Calculated properties

Within RPBE//r2SCAN+rVV10, the reaction Ge-O-H* + Zr(NMe2)4 → Ge-O-Zr(NMe2)3* + HNMe2 (next cycle's ligand exchange; following O-H* + GeCl4 → O-GeCl3* + HCl and then O-GeCl3* + H2O → O-GeCl2(OH)* + HCl and then O-GeCl2(OH)* + H2O → O-GeCl(OH)2* + HCl and then O-GeCl(OH)2* + H2O → O-Ge(OH)3* + HCl; the grafted Ge is bonded to one O of the surface) on (101) face of α-cristobalite (SiO$_{2}$) bearing 4.9 single silanols (≡Si–OH) per square nanometre (1.63 nm² supercell) (remark: r2SCAN+rVV10 missed its lab check on barriers; no saddle was found; the barrier from the intact adsorbed state is unknown) is found to have an overall barrier (largest rise from any state to a later one, desorption included) of 0.00 eV.
Within rev-vdW-DF2//r2SCAN+rVV10, the etch step *RuCl2 + *Cl → RuCl3(g) (the Ru is an adatom, and takes Cl from the terrace) on Ru(10-10) at a terrace loading of 1.1 Cl/nm² (0.92 nm² surface cell) (remark: not checked against measurements; its electronic state is in doubt; r2SCAN+rVV10's magnetism here may be an artefact; the open-shell product is less sure) is found to have an overall barrier (largest rise from any state to a later one, desorption included) of 7.29 eV.